First-principles data

With r²SCAN+U, we obtain for MgFeV(P₂O₇)₂ (P1, #1) a net magnetic moment of 0.00 μB per atom.
Calculations on Ba3SiO5 (I4/mcm) with r²SCAN+rVV10 yield a net magnetic moment of 0.00 μB per atom.
With r²SCAN, we obtain for MnBe8Si7As12P4 (P1) (remark: the magnetic order is undecided) a net magnetic moment of 0.09 μB per atom.
Calculations on CoSn3Ge8Te12 (P1) with r²SCAN yield a net magnetic moment of 0.00 μB per atom.
Calculations on LuIn₇Al₂₄P₃₂ (P-43m, #215) with r²SCANh yield a net magnetic moment of 0.00 μB per atom.
With r²SCANh, we obtain for Mg3BN3 (P63/mmc) a net magnetic moment of 0.00 μB per atom.
With r²SCAN, we obtain for CaAu10Zn2 (Fmmm) a net magnetic moment of 0.00 μB per atom.
With r²SCAN, we obtain for sigma-phase Ta₁₁Al₄ a net magnetic moment of 0.00 μB per atom.
Calculations on AuO₂ (P4₂/mnm, #136) with r²SCAN yield a net magnetic moment of 0.00 μB per atom.
With r²SCAN, we obtain for La₃SbN₂ (Pmmn, #59) a net magnetic moment of 0.00 μB per atom.
With r²SCAN, we obtain for Zr8N5 (R-3m) a net magnetic moment of 0.00 μB per atom.
Calculations on BaPdBi (Pnma) with r²SCAN yield a net magnetic moment of 0.00 μB per atom.
With r²SCAN, we obtain for Ni₃Zn₂₂ (C2/m, #12) a net magnetic moment of 0.00 μB per atom.
With r²SCAN, we obtain for Nb₅W₂ (I4/mmm, #139) a net magnetic moment of 0.00 μB per atom.
With r²SCAN+U, we obtain for KV₃O₇ (Pmmn, #59) a net magnetic moment of 0.00 μB per atom.
Calculations on CaCd₂ZnTe₄ (I-4, #82) with r²SCAN+rVV10 yield a net magnetic moment of 0.00 μB per atom.
Calculations on Sc₄TiCo₅ (P4/mmm, #123) with r²SCAN yield a net magnetic moment of 0.17 μB per atom.
Calculations on Pd₂Ga (Pnma, #62) with r²SCAN yield a net magnetic moment of 0.00 μB per atom.
Calculations on Cs12FeIr3F28 (Immm) with HSE06 (remark: the magnetic order is undecided) yield a net magnetic moment of 0.02 μB per atom.
With r²SCAN+rVV10, we obtain for CsYSe₂ (R-3m, #166) a net magnetic moment of 0.00 μB per atom.
Calculations on τ-Ti₃Ni₂₀B₆ with r²SCAN yield a net magnetic moment of 0.00 μB per atom.
Calculations on Ag2ZnSnTe4 (I-4) with r²SCAN+rVV10 yield a net magnetic moment of 0.00 μB per atom.
Calculations on Ba₃In₂O₆ (I4/mmm, #139) with r²SCAN+rVV10 yield a net magnetic moment of 0.00 μB per atom.
With PBE0, we obtain for PbZr15O32 (P1) a net magnetic moment of 0.00 μB per atom.